Calculated properties

The model's 2 Hf atoms bonded to five O in the amorphous HfO2 in a stack of TiN(001)/a-HfO2/TiN(001) MIM structure was studied in PBEsol on r²SCAN geometries (remark: atoms' shifts narrowly missed their lab check; one small model of the interface; the stack has a lower, rebuilt form; the shift's zero is unsure by a few tenths of an eV; the frozen core made Hf's shifts 21% too large in test molecules), where its mean initial-state Hf 4f binding-energy shift (relative to the mean line 3 to 5.5 Å from the metal in the amorphous HfO2) equals -0.04 eV, its lowest initial-state Hf 4f binding-energy shift (relative to the mean line 3 to 5.5 Å from the metal in the amorphous HfO2) equals -0.31 eV and its highest initial-state Hf 4f binding-energy shift (relative to the mean line 3 to 5.5 Å from the metal in the amorphous HfO2) equals 0.23 eV.
Within PBEsol on HSE06 geometries, the model's 8 Hf atoms bonded to seven O in the amorphous Hf0.5Zr0.5O2 in a stack of amorphous Hf0.5Zr0.5O2 on amorphous SiO2 (remark: atoms' shifts narrowly missed their lab check; one small model of the interface; the frozen core made Hf's shifts 21% too large in test molecules) is found to have a mean initial-state Hf 4f binding-energy shift (relative to the mean line inside the amorphous Hf0.5Zr0.5O2) of 0.04 eV, a lowest initial-state Hf 4f binding-energy shift (relative to the mean line inside the amorphous Hf0.5Zr0.5O2) of -0.37 eV and a highest initial-state Hf 4f binding-energy shift (relative to the mean line inside the amorphous Hf0.5Zr0.5O2) of 0.49 eV.